DFT results

Task: estimate the PBE0-D3(BJ)//ωB97X-D3(BJ) result for the gas-phase dissociative ionization e⁻ + TiCp2Me → TiCp2 + CH3⁺ + 2 e⁻ (remark: not checked against measurements).
Answer: thermochemical threshold energy at 0 K 12.05 eV

Q: What does CCSD(T)//ωB97X-D3(BJ) give for H-atom loss on electron ionization of gaseous GeH(OH)2 (products: Ge(OH)2⁺ + H + 2 e⁻) (remark: not checked against measurements)?
A: The thermochemical threshold energy at 0 K is 10.84 eV.

Task: estimate the B2GP-PLYP-D3(BJ)//ωB97X-D3(BJ) result for the gas-phase dissociative ionization e⁻ + GaCl2(NHtBu) → GaCl(NHtBu)⁺ + Cl + 2 e⁻ (remark: not checked against measurements).
Answer: thermochemical threshold energy at 0 K 11.20 eV

Task: estimate the B2GP-PLYP-D3(BJ)//ωB97X-D3(BJ) result for the gas-phase dissociative electron attachment e⁻ + Nb(NtBu)Cl → Nb(NtBu) + Cl⁻ (remark: not checked against measurements).
Answer: thermochemical threshold energy at 0 K 1.30 eV

Task: estimate the r2SCAN-D4//ωB97X-D3(BJ) result for dissociative ionization of gaseous C2H3Cl by electron impact to give rearranged CHClCH⁺, neutral H and 2 outgoing electrons (parent molecule: chloroethylene).
Answer: thermochemical threshold energy at 0 K 12.56 eV

Task: estimate the B2GP-PLYP-D3(BJ)//ωB97X-D3(BJ) result for the gas-phase dissociative electron attachment e⁻ + Mo(CO)2(CNMe) → Mo(CO)2⁻ + CNMe (CNMe: methyl isocyanide) (remark: not checked against measurements).
Answer: thermochemical threshold energy at 0 K 1.41 eV

Q: What does r2SCAN-D4//ωB97X-D3(BJ) give for the gas-phase ion-pair formation e⁻ + InFCl → InF⁺ + Cl⁻ + e⁻ (remark: not checked against measurements)?
A: The thermochemical threshold energy at 0 K is 8.24 eV.

Q: What does B2GP-PLYP-D3(BJ)//ωB97X-D3(BJ) give for the gas-phase dissociative ionization e⁻ + CoCp(NH3) → CoCp⁺ + NH3 + 2 e⁻ (remark: not checked against measurements)?
A: The thermochemical threshold energy at 0 K is 8.45 eV.

Q: What does PBE0-D3(BJ)//ωB97X-D3(BJ) give for the gas-phase ion-pair formation e⁻ + Ta(OEt) → Ta⁺ + OEt⁻ + e⁻ (remark: not checked against measurements; an atom's spin-orbit lowering may be too small)?
A: The thermochemical threshold energy at 0 K is 10.20 eV.

Task: estimate the B2GP-PLYP-D3(BJ)//ωB97X-D3(BJ) result for the gas-phase DEA pathway from WCl5(NCO) to the fragment anion NCO⁻ and its neutral counterpart WCl5 (remark: not checked against measurements).
Answer: thermochemical threshold energy at 0 K -0.62 eV

Q: What does r2SCAN-D4//ωB97X-D3(BJ) give for the gas-phase dissociative electron attachment e⁻ + Mo(CO)2(CNMe) → Mo(CO)(CNMe)⁻ + CO (CNMe: methyl isocyanide) (remark: not checked against measurements)?
A: The thermochemical threshold energy at 0 K is 1.51 eV.

Task: estimate the r2SCAN-D4//ωB97X-D3(BJ) result for the gas-phase dissociative ionization e⁻ + ZnH(OiPr) → Zn(OiPr)⁺ + H + 2 e⁻ (remark: not checked against measurements).
Answer: thermochemical threshold energy at 0 K 11.45 eV

Task: estimate the PBE0-D3(BJ)//ωB97X-D3(BJ) result for the gas-phase dissociative electron attachment e⁻ + ClNO2 → NO2⁻ + Cl (remark: not checked against measurements).
Answer: thermochemical threshold energy at 0 K -0.52 eV

Task: estimate the ωB97M-V//ωB97X-D3(BJ) result for the reaction MoF2Cl(g) + e⁻ → MoF2⁻(g) + Cl(g) (remark: not checked against measurements; a ground state's spin is unsure).
Answer: thermochemical threshold energy at 0 K 2.88 eV

Q: What does B2GP-PLYP-D3(BJ)//ωB97X-D3(BJ) give for the gas-phase dissociative ionization e⁻ + HfH2F → HfHF⁺ + H + 2 e⁻ (remark: not checked against measurements; a structure keeps a stray imaginary mode)?
A: The thermochemical threshold energy at 0 K is 10.29 eV.

Q: What does PBE0-D3(BJ)//ωB97X-D3(BJ) give for dissociative electron capture by Al(SiH3) in the gas phase to form Al⁻ and SiH3 (remark: not checked against measurements)?
A: The thermochemical threshold energy at 0 K is 1.85 eV.

Task: estimate the r2SCAN-D4//ωB97X-D3(BJ) result for the gas-phase dissociative electron attachment e⁻ + RuMeF3 → RuMeF2 + F⁻ (remark: not checked against measurements; a ground state's spin is unsure).
Answer: thermochemical threshold energy at 0 K 0.27 eV

Task: estimate the CCSD(T)//ωB97X-D3(BJ) result for the gas-phase ion-pair formation e⁻ + SnH2(OMe)2 → SnH(OMe)2⁺ + H⁻ + e⁻ (remark: not checked against measurements).
Answer: thermochemical threshold energy at 0 K 9.70 eV

Task: estimate the B2GP-PLYP-D3(BJ)//ωB97X-D3(BJ) result for the gas-phase DEA reaction ZrHCl2 + e⁻ → ZrCl2 + H⁻ (remark: not checked against measurements).
Answer: thermochemical threshold energy at 0 K 2.51 eV

Q: What does ωB97M-V//ωB97X-D3(BJ) give for the gas-phase ion-pair formation e⁻ + ZrCl3(OEt) → ZrCl3⁻ + OEt⁺ (rearranged) + e⁻ (remark: not checked against measurements; a ground state's spin is unsure)?
A: The thermochemical threshold energy at 0 K is 9.80 eV.

Task: estimate the ωB97M-V//ωB97X-D3(BJ) result for the gas-phase ion-pair formation e⁻ + GeH2(NMe2)2 → GeH2(NMe2)⁺ + NMe2⁻ + e⁻ (remark: not checked against measurements).
Answer: thermochemical threshold energy at 0 K 8.95 eV

Task: estimate the B2GP-PLYP-D3(BJ)//ωB97X-D3(BJ) result for the gas-phase ion-pair formation e⁻ + Zr(OiPr) → Zr⁺ + OiPr⁻ + e⁻ (remark: not checked against measurements; spin-contaminated; an atom's spin-orbit lowering may be too small).
Answer: thermochemical threshold energy at 0 K 9.70 eV

Task: estimate the r2SCAN-D4//ωB97X-D3(BJ) result for the gas-phase ion-pair formation e⁻ + SiCl4(PMe3) → SiCl3(PMe3)⁺ + Cl⁻ + e⁻ (remark: not checked against measurements).
Answer: thermochemical threshold energy at 0 K 5.40 eV

Q: What does B2GP-PLYP-D3(BJ)//ωB97X-D3(BJ) give for the gas-phase dissociative electron attachment e⁻ + GeMe2(vinyl) → GeMe2⁻ + C2H3 (remark: not checked against measurements)?
A: The thermochemical threshold energy at 0 K is 2.01 eV.

Task: estimate the CCSD(T)//ωB97X-D3(BJ) result for the gas-phase dissociative electron attachment e⁻ + GeBr3I → GeBr2I⁻ + Br (remark: not checked against measurements).
Answer: thermochemical threshold energy at 0 K -0.81 eV

Q: What does r2SCAN-D4//ωB97X-D3(BJ) give for the gas-phase dissociative electron attachment e⁻ + Cr(acac)2 → Cr(acac) + acac⁻ (acac: acetylacetonato) (remark: not checked against measurements)?
A: The thermochemical threshold energy at 0 K is 2.71 eV.

Task: estimate the B2GP-PLYP-D3(BJ)//ωB97X-D3(BJ) result for the electron-induced cleavage of a free IrCl(CO)3 molecule into neutral IrCl(CO)2, the CO⁺ fragment ion and 2 outgoing electrons (remark: not checked against measurements).
Answer: thermochemical threshold energy at 0 K 15.54 eV

Task: estimate the r2SCAN-D4//ωB97X-D3(BJ) result for the gas-phase dissociative electron attachment e⁻ + Me2C=CH2 → CH3C(CH2)2 + H⁻ (parent molecule: isobutene) (remark: not checked against measurements).
Answer: thermochemical threshold energy at 0 K 2.82 eV

Task: estimate the CCSD(T)//ωB97X-D3(BJ) result for the gas-phase dissociative electron attachment e⁻ + CF2 → CF + F⁻ (remark: not checked against measurements).
Answer: thermochemical threshold energy at 0 K 1.94 eV

Task: estimate the r2SCAN-D4//ωB97X-D3(BJ) result for the gas-phase dissociative ionization e⁻ + SnCl2I2 → SnClI2⁺ + Cl + 2 e⁻ (remark: not checked against measurements).
Answer: thermochemical threshold energy at 0 K 11.39 eV

Task: estimate the ωB97M-V//ωB97X-D3(BJ) result for the gas-phase ion-pair formation e⁻ + GeHMe2 → GeMe2⁺ + H⁻ + e⁻ (remark: not checked against measurements).
Answer: thermochemical threshold energy at 0 K 9.30 eV

Q: What does ωB97M-V//ωB97X-D3(BJ) give for the reaction AsF4(g) + e⁻ → AsF3⁻(g) + F(g) (remark: not checked against measurements)?
A: The thermochemical threshold energy at 0 K is 0.78 eV.